r2SCAN+D4 predicts that a V_As^{×} center in ordered InP0.75As0.25 in I212121, No. 24 (cell size N_atoms = 32) (remark: doubtful: the moment doesn't fit the electron count, so bands are partly filled on this k-mesh) has a total magnetic moment per cell of 0.556 μB and a highest spin magnetic moment among all atomic sites of 0.039 μB.
r2SCAN gives Cr3MoB4 in Cm an average distance between Cr and its 7 nearest neighbours of 2.220 angstrom and an average distance between Mo and its 7 nearest neighbours of 2.256 angstrom.
r2SCAN predicts that a Li_Cu center in Zr5CuSb3 in P63/mcm, No. 193 (site fraction 1/4) has an a-axis lattice constant of 8.617 angstrom, a c-axis lattice parameter of 5.827 angstrom, an average distance from the dopant site to its 8 nearest neighbors of 2.808 angstrom and a ΔV/V (per-atom volumes) of 0.213 %.
r2SCAN gives CuFeI4 in C2 a calculated maximum bandgap in the neighbourhood of the Fermi energy of 0.832 eV and a calculated highest occupied to lowest unoccupied eigenvalue gap of 0.832 eV.
HSE06 predicts that CoIr3Sb4P4 in P1 has an average distance between Co and its 7 nearest neighbours of 2.472 angstrom.
HSE06 predicts that CsRb2Cr3Se6 in Cm, No. 8 has a Voigt–Reuss–Hill shear modulus of 28.40 GPa, a Hill-averaged Young's modulus of 70.67 GPa, a highest spin magnetic moment among all atomic sites of 3.229 μB, a ΔH_mix relative to RbCrSe2 (R3m) and CsCrSe2 (R3m) of 3.579 meV/atom, a Poisson's ratio from the Hill-averaged bulk and shear moduli of 0.244 and an aggregate compressional wave velocity V_P of 4.063 km/s.
WC gives BaSrW2O8 in I-4, No. 82 a Θ_D (elastic) of 281.6 K.
PBEsol+SOC gives the (110) CsCl-type uranium monoantimonide surface (15.6 Å slab) an electronic density of states near the Fermi level (within about 0.2 eV) of 2.541 states/eV per atom, a highest spin magnetic moment among all atomic sites of 2.363 μB and a maximum absolute local orbital moment of 2.710 μB.